First-principles data

1. amorphous Ga-Zn-O with Ga:Zn = 2:1, O atom (bonded to 2 Ga and 1 Zn at 1.87 to 2.00 Å), pristine, quenched model 5: LAK on r2SCAN geometries (remark: such values missed their lab check; a learned potential made the glass) nuclear quadrupole coupling constant C_Q of ¹⁷O 2.73 MHz
2. (CH3)2NNH2* dissociation to CH3N(CH2)NH2* + H* on CH2CHCH2/Ru(0001) with 2.9 CH2CHCH2 species/nm², cell cross-section 1.02 nm^2: harmonic transition-state theory on r2SCAN+rVV10//rev-vdW-DF2 (remark: the same calculation in rev-vdW-DF2 missed its lab check on clean surfaces' barriers; any barrier to entering the layer is left out; may be too fast, as any rise to the separated fragments isn't counted) base-10 logarithm of the reaction probability per incident gas molecule at 300 °C, if not blocked by the layer 0.0
3. unstrained Si0.25Ge0.75(001) with an overlayer of SiO2, O atom (bonded to 2 Si at 1.61 to 1.63 Å with an angle of 136°; 3.4 Å from the defect's centre; 1.6 Å into the amorphous SiO2 from the interface) at a Ge dangling bond (backed by two Ge and one Si) (charge 0; spin moment 1 μB; 0.5 Å into the Si0.25Ge0.75 from the interface) in a stack: HSE06 ΔSCF (remark: atoms' shifts narrowly missed their lab check; one small model of the interface; the alloy is an ordered stand-in; the mean of any spin-split line) O 1s XPS peak shift toward higher binding energy from the average position inside the amorphous SiO2 before the defect is introduced -0.83 eV
4. amorphous In-Ga-Zn oxide (In:Ga:Zn = 1:3:6), 84 O atoms, defect-free, quenched sample 6: LAK on r2SCAN geometries (remark: such values missed their lab check; a learned potential made the glass) ¹⁷O C_Q magnitude averaged over all sites 3.37 MHz, site-averaged magnitude of the ¹⁷O NMR quadrupolar coupling C_Q (38 sites with 3 metal atoms in the first coordination shell) 4.35 MHz, site-averaged magnitude of the ¹⁷O NMR quadrupolar coupling C_Q (46 sites with 4 metal atoms in the first coordination shell) 2.57 MHz
5. clean Ti(0001), ordered monolayer of the carboxylic acid C7H6O2 (R-COOH → RCOO* + ½ H2, R = phenyl), grafting density 3.37 molecules/nm², 1 per simulation cell: rev-vdW-DF2 (remark: not checked against measurements; r2SCAN+rVV10's magnetism here may be an artefact; a carboxylate has bent over, and binds through its carbon too; without spin, though the layer may be magnetic) reaction energy per molecule relative to the uncoated surface and gas-phase molecules (negative = favorable) -5.21 eV, reaction energy per unit area relative to the uncoated surface and gas-phase molecules (negative = favorable) -17.5 eV/nm²
6. clean β2(2×4) reconstruction of GaAs(001), reaction Si2H6(g) → SiH3* + SiH3* (dissociative adsorption) at the two atoms of one dimer (bare As and bare As), dimer of the uppermost layer, lateral cell area of 2.55 nm²: transition-state theory on rev-vdW-DF2//r2SCAN+rVV10 (remark: r2SCAN+rVV10 missed its lab check on barriers) log10(rate/s⁻¹) per free site from the gas at 1 Torr, 400 °C -9.1, log10(rate/s⁻¹) per free site from the gas at 1 Torr, 550 °C -7.0, log10(rate/s⁻¹) per free site from the gas at 1 Torr, 700 °C -5.5, log10 of the rate constant in s⁻¹ from the adsorbed state at 400 °C -2.0, log10 of the rate constant in s⁻¹ from the adsorbed state at 550 °C 0.6, log10 of the rate constant in s⁻¹ from the adsorbed state at 700 °C 2.4
7. (010)-oriented 180° domain boundary in polar orthorhombic HfO2, space group Pca2_1, same tetragonal pattern in both domains, no polar-layer offset, 0% strain along a and +1.5% along b, both perpendicular to the polarization: HSE06 on r2SCAN+rVV10 geometries (remark: not checked against measurements) domain wall energy per unit area 335.8 mJ/m², domain-wall migration barrier for a one-step shift of the whole wall, with O staying in its cation tetrahedron 79.5 mJ/m²
8. clean Si(001)-2×1 whose outermost atomic layer is As, reaction In (adatom) + As (top layer) → In (top layer) + As (adatom) (an adatom's exchange into the top layer), periodic surface cell, 2.36 nm²: r2SCAN+rVV10 (remark: not checked against measurements; a higher saddle may lie on the way) ΔE‡ 1.49 eV, activation energy of the reverse reaction 0.72 eV
9. H–Si(100)(2×1) with one Si–H bond per dimer atom, band of the symmetric B-Cl stretch of Cl bonded to B (mixed with the Si-B stretch of B bonded to two Cl and Si; the higher in wavenumber of 2 such; one mode per cell) at the reacting site after the step Si-H* + BCl3 → Si-BCl2* + HCl, supercell cross-section 1.2 nm²: r2SCAN+rVV10 (remark: the product may have lower forms) harmonic wavenumber 863 cm^-1
10. alpha-Al2O3, calcium substituting for aluminum paired with germanium substituting for aluminum, charge +1, spin 1/2, about C1 symmetry, nucleus: O with 4 Al at 1.84 to 1.98 Å, 2.8 Å from the atom with the most spin: r2SCAN on HSE06 geometries (remark: in a test radical the isotropic part was over 25% off the all-electron value) ¹⁷O isotropic hyperfine coupling constant -4.75 MHz, anisotropic ¹⁷O hyperfine coupling constant b (A∥ = a + 2b) -5.29 MHz
11. hydroxylated m-ZrO2(-111) at a bridging OH coverage of 4.5 nm⁻², surface O atom (bonded to 3 Zr, and to Zr of the adsorbate; 1.1 Å below the adsorbate-free surface's top heavy atom) beside the adsorbed product of the step O-H* + ZrBr4 → O-ZrBr3* + HBr, adsorbed at a surface density of 0.75 × 10¹⁴ per cm²: r2SCAN on r2SCAN+rVV10 geometries (remark: the product may have lower forms) ground-state Bader charge of O -1.33 e, Q_Bader of O (final state, incl. core-hole charge) -0.83 e
12. amorphous Ga-Zn-O with Ga:Zn = 5:1, O atom (bonded to 2 Ga and 1 Zn; 3.53 Å from the defect) at an O vacancy (charge +2; the missing O was bonded to 3 Ga; nearest metals Ga at 1.8 Å, Ga at 1.9 Å, Ga at 2.6 Å, Ga at 3.2 Å and Ga at 3.3 Å): r²SCAN (remark: not checked against measurements; a learned potential made the glass; includes a lasting rearrangement of the glass; without the cell's charged background, about 0.2 eV higher per unit of positive charge; with the core hole its sign may differ) ΔEB(O 1s, initial state) with respect to the pristine-film O average 0.19 eV, initial-state oxygen 1s core-electron binding energy minus that of the same atom without the defect -0.11 eV
13. reactant complex of the gas-phase abstraction Ru(CH3)Cp(CO)2 + NH2 → Ru(CH2)Cp(CO)2 + NH3, in the doublet electronic state: ωB97M-V//ωB97X-D3(BJ) (remark: not checked against measurements) H − H(separated reactants) at 298 K -9.6 kJ/mol
14. gaseous Ga(AsH3), name: (arsine)gallium: binary-encounter-Bethe (BEB) theory on G0W0 levels//ωB97X-D3(BJ) (remark: this method missed its lab check) maximum total EI cross section 10.3 Å²
15. surface-bound N,N'-dimethylacetamidinato ligands on Al-terminated Ni2Al3 (10-11), 1.21 nm² cell, Me-amd: N,N'-dimethylacetamidinate: rev-vdW-DF2 work function at a coverage of 3.3 per nm² 1.81 eV, q_Bader per adsorbate (average, 3.3 nm⁻²) -1.01 e, work function at a coverage of 4.1 per nm² 1.70 eV, q_Bader per adsorbate (average, 4.1 nm⁻²) -1.00 e
16. adlayer of TiCp on Si/Ti-terminated C54-TiSi2(131) (axes a < b < c), cell cross-section 1.84 nm^2: rev-vdW-DF2 (remark: not checked against measurements) adsorbate formation energy averaged over the layer, 3.8 nm⁻², with chemical potentials set by Ti(s), CH4(g) and H2(g) 3.73 eV, adsorbate formation energy averaged over the layer, 4.3 nm⁻², with chemical potentials set by Ti(s), CH4(g) and H2(g) 4.03 eV, adsorbate formation energy averaged over the layer, 5.4 nm⁻², with chemical potentials set by Ti(s), CH4(g) and H2(g) 4.48 eV